With rev-vdW-DF2//r²SCAN+rVV10, we obtain for the reaction O-SiH2(NEt2)* + H2O → O-SiH2(OH)* + HNEt2 (co-reactant's ligand exchange; following O-H* + SiH2(NEt2)2 → O-SiH2(NEt2)* + HNEt2; the grafted Si is bonded to one O of the surface) on α-cristobalite SiO<sub>2</sub>(101) surface with a single-silanol density of 4.9 nm⁻² (1.63 nm² cell) (remark: not checked against measurements) an E<sub>ads</sub> of the unreacted molecule (negative = bound) of -0.64 eV, an E(separated products) − E(separated reactants) of -0.20 eV, a best-site reaction energy including product desorption, from separated reactants to separated products (best of the sites found) of -0.43 eV, a product-complex energy relative to the separated reactants (products adsorbed, not yet desorbed) of -1.06 eV and a desorption energy of the gas-phase product of 0.86 eV.
Calculations on an O atom (neighbours Zn at 2.04 Å (which has 4 O), In at 2.08 Å (4 O), In at 2.29 Å (6 O), In at 2.45 Å (5 O); 2.83 Å from the defect) at an O vacancy holding one H (charge +1; as H on metal; the missing O was bonded to 1 In and 2 Zn; nearest metals Zn at 2.0 Å, In at 2.1 Å, Zn at 2.3 Å, Ga at 2.8 Å and Ga at 3.0 Å) in amorphous-phase InGaZnO<sub>4</sub> with HSE06 ΔSCF on r²SCAN geometries (remark: not checked against measurements; a learned potential made the glass; without the cell's charged background, about 0.2 eV higher per unit of positive charge) yield a ΔBE(O 1s) relative to the O mean in the defect-free film of -0.23 eV.